Calculated properties

r²SCAN predicts that the (10-11) surface of BaIr2O6 (space group P-31m) (ending in 2 O over Ir) has a tensile surface stress averaged over directions of 0.6 N/m.
r²SCAN+U predicts that a (010) slab of Cl<sub>2</sub>Co<sub>3</sub>O<sub>10</sub>Se<sub>4</sub> (space group C2/m) (terminated by 3 O over Co and, on the other side, terminated by CoCl<sub>2</sub> over 3 O) has a mean surface energy of 0.34 J/m², a filled surface states above valence top of 0.16 eV and a mean tensile surface stress averaged over directions of -0.3 N/m.